Computed values

According to PBEsol on rescaled r2SCAN geometries, vacancy-trapped bromine in Mo (Im-3m, #229) (relative to the vacancy-free host, Br adjacent to 14 Mo, HBr as Br source and H2 as by-product) (remark: not checked against measurements) has a heat of solution without zero-point correction of 3.20 eV and a dissolution energy with r2SCAN zero-point correction of 3.19 eV. According to harmonic transition-state theory on r2SCAN+rVV10//rev-vdW-DF2, the reaction Al(CH2CHCH2)Cl2* → Al(CH2CHCH2)Cl* + Cl* on Al/Ir-terminated IrAl(110) (remark: the same calculation in rev-vdW-DF2 missed its lab check on barriers) has a log10 of the forward rate constant in s⁻¹ at 200 °C of 9.9, a log10 of the forward rate constant in s⁻¹ at 300 °C of 10.4, a log10 of the forward rate constant in s⁻¹ at 400 °C of 10.8, a log10 of the site-normalized backward rate constant in s⁻¹ at unit coverages, 300 °C of 10.3 and a log10 of the reactive uptake coefficient per gas-surface collision at T = 300 °C of 0.0. According to HSE, substitutional Sn on the Si site neighboring an interstitial H atom in alpha-quartz SiO2 (P3_221, #154) (charge 0, spin 1/2, about C1 symmetry, nucleus: O with 1 Si at 1.61 Å and 1 Sn at 1.95 Å, 1.95 Å from the atom with the most spin) has an atomic p spin population ρp (PAW sphere) of 0.099 electrons. At the r2SCAN+rVV10 on rescaled rev-vdW-DF2 geometries level, Ga substituting for one Si atom at a depth of 4.2 Å in Si-terminated TaSi2(10-12) (remark: the same calculation in rev-vdW-DF2 missed its lab check on pure metals) shows a substitutional incorporation energy (Ga source: gaseous GaH3 minus 3/2 H2, Si sink: crystalline Si) of -1.07 eV. At the GGA-PBEsol level, layered hexagonal phase of ZnO with a magnesium cation fraction of 33.3%, constrained to stay flat (epitaxially strained to the (0001) plane of the wurtzite phase at +1% biaxial strain, single Zn32Mg16O48 SQS) (remark: not checked against measurements) shows a film energy relative to the wurtzite-type film of 148.7 meV per formula unit. At the HSE level, the oxygen vacancy after addition of 2 H in the near-interface region of Al2O3 (amorphous) on In2O3(001) (bixbyite) (7.3 Å away from interface 1, within the bixbyite In2O3) (remark: one site in one model; the passivant doesn't stay bonded at the defect; an unsure charge correction; not checked against measurements) shows a binding energy (positive if bound) relative to 2 separate atoms of interstitial H 7.3 Å into the bixbyite In2O3 (Fermi level at the VBM of bixbyite In2O3) of -0.56 eV and a binding energy (positive if bound) relative to 2 separate atoms of interstitial H 7.3 Å into the bixbyite In2O3 (Fermi level at mid-gap of bixbyite In2O3) of -0.56 eV. According to HSE06 on r2SCAN geometries, an O atom (neighbours Ga at 1.85 Å (which has 4 O), Ga at 1.90 Å (3 O), Zn at 1.91 Å (3 O); 2.63 Å from the defect) at an O vacancy holding one H (charge 0; as H on metal; the missing O was bonded to 1 Ga and 3 Zn; nearest metals Zn at 1.7 Å, Ga at 1.8 Å, Zn at 2.0 Å, In at 3.2 Å and Ga at 3.5 Å) in amorphous InGaZnO_x (In/Ga/Zn molar ratio 3/2/1) (remark: a learned potential made the glass; this form is never the stable one in HSE06) has a s-like net spin within the atom's PAW radius of 0.005 electrons and a p-electron spin moment of the atom within its PAW sphere of 0.057 electrons. According to harmonic transition-state theory on r2SCAN+rVV10//rev-vdW-DF2, the reaction AlH2(N(CH3)3)* → AlH2* + N(CH3)3* on Al-terminated γ-TiAl(110) (remark: the same calculation in rev-vdW-DF2 missed its lab check on barriers; the slab's lower magnetic state isn't used) has a log10 of the forward rate constant in s⁻¹ at 200 °C of 6.1, a log10 of the forward rate constant in s⁻¹ at 300 °C of 7.4, a log10 of the forward rate constant in s⁻¹ at 400 °C of 8.3 and a log10 of the site-normalized backward rate constant in s⁻¹ at unit coverages, 300 °C of 7.9. At the optB88-vdW//rev-vdW-DF2 level, the reaction MoCp(NH)* → Mo(NH)* + (Cp)* on Mo/N-terminated β-Mo2N(001) (remark: the same calculation in rev-vdW-DF2 missed its lab check; the saddle has no imaginary mode on a rigid slab; close to its periodic image, so may depend on the cell's size; a much lower path may exist; DFT didn't follow the whole path) shows a barrier height from the adsorbed reactant to the transition state of 1.84 eV. According to GGA-PBEsol, diffusion of the Al self-interstitial in bulk θ-CuAl2 (remark: the same calculation in r2SCAN missed its lab check; the defect's lowest form includes an antisite, and might come apart) has an energy barrier for migration of 0.87 eV. According to r2SCAN + a Boltzmann size-effect model, D022 Al3Ta (I4/mmm, #139) (D0_22 structure, (111) single crystal, transport along [1-10], fully diffuse surface scattering (p = 0)) (remark: not checked against measurements; its bulk resistivity comes from a calculation that missed its lab check) has a 295 K resistivity of a square nanowire, 5 nm × 5 nm cross-section of 130 uOhm cm, a 295 K resistivity of a square nanowire, 10 nm × 10 nm cross-section of 78.9 uOhm cm and a 295 K resistivity of a square nanowire, 20 nm × 20 nm cross-section of 52.0 uOhm cm. At the LAK on r2SCAN geometries level, an O atom (bonded to 4 In; 2.87 Å from the defect) at interstitial H (charge +1; as a hydroxyl; nearest metals Zn at 2.2 Å, In at 2.6 Å, In at 2.7 Å, In at 2.8 Å and In at 2.9 Å) in amorphous InGaZnO_x (In/Ga/Zn molar ratio 10/1/1) (remark: such values missed their lab check; a learned potential made the glass) shows an electric quadrupole coupling constant C_Q of the O-17 nucleus of 3.39 MHz. At the HISS level, an O vacancy near the interface of SiO2 on Si3N4 (1.5 Å from interface 1 in a-SiO2, coordinated by 2 Si, EF at the a-Si3N4 VBM, chemical potential referenced to O2 molecules) (remark: one site in one model; not converged with the cell's size; not checked against measurements) shows a defect formation energy in charge state +2 of 4.39 eV. At the r2SCAN+SOC + Boltzmann transport with a constant mean free path level, L12 LuPt3 (Pm-3m, #221) (r²SCAN geometry) (remark: not checked against measurements) shows a transverse Lorentz-force magnetoresistance Δρ/ρ (mean over three axes, B × MFP = 100 T nm) of 0.63 %, a transverse Lorentz-force magnetoresistance Δρ/ρ (mean over three axes, B × MFP = 1000 T nm) of 23 %, a three-axis-averaged longitudinal orbital magnetoresistance at Bλ = 100 T·nm of 0.41 % and a three-axis-averaged longitudinal orbital magnetoresistance at Bλ = 1000 T·nm of 20 %. According to r²SCAN, a Zn atom (neighbours O at 1.90, 1.93 and 2.01 Å; nearest metal Zn at 2.75 Å; 1.76 Å from the defect) at an O vacancy (charge +1; the missing O was bonded to 1 In and 2 Zn; nearest metals Zn at 1.8 Å, In at 1.9 Å, Zn at 1.9 Å, Zn at 2.9 Å and In at 3.0 Å) in amorphous InGaZnO_x (In/Ga/Zn molar ratio 1/1/4) (remark: not checked against measurements; a learned potential made the glass; the isotropic part lacks core polarization; this form is never the stable one in HSE06) has a ⁶⁷Zn isotropic hyperfine parameter A_iso of 82.0 MHz, a ⁶⁷Zn hyperfine tensor eigenvalue closest to zero of 73.0 MHz, an intermediate-magnitude ⁶⁷Zn A-tensor principal component of 75.0 MHz and a principal ⁶⁷Zn hyperfine coupling constant of largest magnitude of 98.0 MHz. According to r²SCAN, an O atom (neighbours Ga at 1.87 Å (which has 4 O), Zn at 2.13 Å (4 O), In at 2.27 Å (5 O), In at 2.53 Å (4 O); 1.94 Å from the defect) at an O vacancy (charge +1; the missing O was bonded to 2 In and 1 Zn; nearest metals In at 2.0 Å, In at 2.1 Å, Zn at 2.1 Å, Ga at 2.9 Å and Zn at 3.4 Å) in amorphous InGaZnO4 (cooled at 3 K/ps) (remark: not checked against measurements; a learned potential made the glass; this form is never the stable one in HSE06) has a ¹⁷O isotropic hyperfine coupling constant of -73.1 MHz, an oxygen-17 principal hyperfine parameter A of smallest magnitude of -66.9 MHz, a ¹⁷O hyperfine coupling Ayy (intermediate-magnitude principal value) of -67.2 MHz and a principal value of A(¹⁷O) with the largest magnitude of -85.1 MHz. At the RPBE level, GaN (P6_3mc, #186) (WZ, (10-10)[0001] shear loading, other σij = 0) shows a true shear stress τ at γ = 1.4% of 1.22 GPa, a true shear stress τ at γ = 3.5% of 3.04 GPa, a true shear stress τ at γ = 7% of 6.05 GPa, a true shear stress τ at γ = 10.5% of 9.02 GPa, a true shear stress τ at γ = 14% of 11.9 GPa and a true shear stress τ at γ = 17.5% of 14.7 GPa. At the r2SCAN+rVV10 level, a loss peak (mostly the Si-H stretch of SiH bonded to three Si) in the infrared difference spectrum (after less before, reacting groups only, field normal to the surface, 20 cm-1 line width) of the step Si2H6(g) → SiH3* + SiH3* (at two bonded surface atoms (bare Ge and bare Ge)) on Si(110) slab with H atoms on the remaining surface sites (cell area 1.3 nm²) (remark: not checked against measurements; this method's intensities are noisy on Si and Ge, and weak ones by twofold or more; the product may have lower forms) shows a magnitude of the negative IR difference peak per cell, as the intensity of one line of equal height of 19 km/mol. At the r2SCAN+rVV10 level, acetic acid adsorbed on bare Ru(0001) slab (1.01 nm² supercell) shows a dipole moment change per cell upon adsorption (positive end outward = positive) of 0.56 e Å, a work-function shift on adsorption of -1.02 eV, a zero-point energy (ZPE) contribution to the adsorption energy of -0.01 eV and a ΔS_ads^harm at 250 °C, 1 bar of -161 J/(mol K). According to rev-vdW-DF2, clean Si-Co-Si trilayer-terminated CoSi2(111) with adsorbed HCHO (undissociated, 0.91 molecules/nm²) has a shortest interfacial O-Si bond, adsorbate O to substrate Si of 1.76 Å. At the DFT-LDA level, AlN (wurtzite), Sc content 20.8% of cation sites (zero stress, one Al38Sc10N48 special quasirandom structure (SQS)) shows a lattice constant a of 3.180 Å and a c-axis length of 4.957 Å. At the LAK on r2SCAN geometries level, a Ga atom (neighbours O at 1.84, 1.87 and 1.91 Å; nearest metal Ga at 3.04 Å; 1.8 Å from the defect) with the most spin in its sphere at an O vacancy (charge +1; the missing O was bonded to 1 In, 2 Ga and 1 Zn; nearest metals Ga at 1.8 Å, In at 1.9 Å, Ga at 2.5 Å, Zn at 2.6 Å and Ga at 3.8 Å) in amorphous In-Ga-Zn oxide (In:Ga:Zn = 1:2:1) (remark: not checked against measurements; a learned potential made the glass; the isotropic part lacks core polarization; this form is never the stable one in HSE06) shows a ⁶⁹Ga isotropic hyperfine coupling constant of 1559 MHz, a principal value of A(⁶⁹Ga) with the smallest magnitude of 1497 MHz, a principal ⁶⁹Ga hyperfine coupling constant of intermediate magnitude of 1501 MHz and a largest-magnitude ⁶⁹Ga A-tensor principal component of 1680 MHz. According to RPBE on rev-vdW-DF2 geometries, Sc single atom + V_S(top) in free-standing 1H-TaS2 monolayer (remark: the same calculation in r2SCAN+rVV10 missed its lab check) has a saddle-point energy for permeation relative to the free atom of -2.32 eV and a transition-state energy for passing through the sheet, relative to an adatom on the pristine sheet of 3.35 eV. According to r2SCAN+rVV10, polar orthorhombic (Pca21) HfO2 with Sn on 12.5% of the cation sites (stress-free, one quasi-random Hf28Sn4O64 cell, single domain, axis 1 the long one and 3 along the polarization as counted from fluorite) (remark: not checked against measurements) has a 33 component of the piezoelectric stress tensor e of -1.91 C m⁻², a 31 component of the piezoelectric stress tensor e of -2.58 C m⁻², a 32 component of the piezoelectric stress tensor e of -1.70 C m⁻², a 15 component of the piezoelectric stress tensor e of -0.39 C m⁻² and a 24 component of the piezoelectric stress tensor e of 0.44 C m⁻².